r2SCAN+rVV10 predicts that the Ir(001)–scheelite-type CaWO4(001) interface has an interfacial spacing d of 1.87 Å.
r2SCAN+rVV10 predicts that the RuAl(110)–Al2O3(100) (β-gallia type) interface has an interfacial spacing d of 2.57 Å.
r2SCAN+rVV10 gives the La(111)–fluorite-type SrF2(111) interface an interfacial spacing d of 2.71 Å.
r2SCAN+rVV10 gives the Rh(111)–Al2O3(100) (β-gallia type) interface an interfacial spacing d of 2.43 Å.
r2SCAN+rVV10 predicts that Hf(0001) on HfO2(210) (polar orthorhombic hafnia structure) has an interfacial spacing d of 1.40 Å.
r2SCAN+rVV10 gives the Ta(110)–rhombohedral trifluoride-type AlF3(11−20) interface an interfacial spacing d of 2.17 Å.
r2SCAN+rVV10 gives the V(110)–lithium niobate-type LiTaO3(10−10) interface an interfacial spacing d of 1.32 Å.
r2SCAN+rVV10 gives Re(0001) on CaTiO3(100) (orthorhombic perovskite structure) an interfacial spacing d of 1.42 Å.
r2SCAN+rVV10 predicts that the Zr(0001)–Sr-terminated orthorhombic perovskite-type SrHfO3(010) interface has an interfacial spacing d of 2.54 Å.
r2SCAN+rVV10 gives the Pt(001)–rhombohedral perovskite-type LaAlO3(10−10) interface an interfacial spacing d of 1.86 Å.
r2SCAN+rVV10 gives the Ir(001)–orthorhombic perovskite-type SrSnO3(001) interface an interfacial spacing d of 1.49 Å.
r2SCAN+rVV10 predicts that W(110) on LiTaO3(10−10) (lithium niobate structure) has an interfacial spacing d of 1.27 Å.